vdW-DF-cx gives the (112̄0) HgCdSSe surface (#156) (4.3 Å slab) a conduction band minimum below the vacuum level of 3.81 eV. HSE06@PBE gives the (110) facet of barium yttrium tantalate (Ba₂YTaO₆) (#225) (6.0 Å slab) a conduction band minimum below the vacuum level of 2.55 eV. GGA-PBEsol predicts that the (112̄0) ordered Cs₀.₅Rb₀.₅H surface (#166) (10.7 Å slab) has a conduction band minimum below the vacuum level of 1.06 eV. GGA-PBEsol gives the (001) surface of α-cristobalite SiO2 (P43212) (8.8 Å film) a conduction band minimum below the vacuum level of 4.45 eV. In the lab, SiO2 (amorphous) shows an electron affinity of 0.9 eV (300 K, approximate).